Computed values

1. bare W(110) against amorphous Si3N4 having 4.3 NH2 and 4.3 NH sites per nm², initial uptake of (cyclopentadienyl)trimethoxohafnium after the inhibitor (dimethylamino)trimethylsilane (100 Pa; a full layer wherever it stays), precursor partial pressure 10 Pa: transition-state theory on optB88-vdW//r2SCAN+rVV10 (no better than guessing on published processes) (remark: r2SCAN+rVV10 missed its lab check on sticking probabilities; first steps on ideal surfaces, not a film's selectivity; one patch of a glass that a learned potential made; the slab has a lower form; this approach missed its lab check on selectivity; uptake on W(110) is rough) base-10 logarithm of the uptake rate on W(110) relative to Si3N4 at 150 °C -8.4, base-10 logarithm of the uptake rate on W(110) relative to Si3N4 at 250 °C -7.8, base-10 logarithm of the uptake rate on W(110) relative to Si3N4 at 350 °C -7.0